Computed values

Calculations on CsCo3O6 (C2/m) with r2SCAN yield a shortest interatomic distance of 1.870 Å.

Calculations on neodymium metaborate (NdB3O6) (C2/c, #15) with PBEsol yield a shortest interatomic distance of 1.333 Å.

With HSE06, we obtain for NaLiZnSe2 (C2/m) a shortest interatomic distance of 2.480 Å.

Calculations on calcium pyrotantalate (Ca2Ta2O7) (C2/m, #12) with HSE06 yield a shortest interatomic distance of 1.833 Å.

With PBEsol, we obtain for the (110) surface of HoNiBi (F-43m) (4.5 Å film) (remark: doubtful) a shortest interatomic distance of 2.484 Å.

With r2SCAN, we obtain for ordered Ga1.5Al0.5NAs (Cm, #8) a shortest interatomic distance of 1.958 Å.

Calculations on Cs2In2As2O (C2/m, #12) with HSE06 yield a shortest interatomic distance of 2.079 Å.

Calculations on Mg2Zn3Al2 (C2/m, #12) with r2SCAN yield a shortest interatomic distance of 2.757 Å.